Simulation summary

Zn2 supported on trimethylsilylated α-cristobalite SiO2(101) with OSiMe3 and OH surface densities of 2.4 and 2.4 nm⁻², respectively, lowest-energy structure found, unreacted with the surface by rev-vdW-DF2 (remark: the same calculation in r2SCAN+rVV10 missed its lab check; an atom lies within the surface; may include a change of the surface itself; includes the cost of raising sunken adatoms to the surface; a cluster changed between flat and heaped in this method; the flat form isn't level) -> cluster binding energy per atom vs. separated adatoms on the surface (positive = bound) -0.03 eV, E_(N−1) + E1 − EN (adsorbed clusters and isolated adatom) -0.07 eV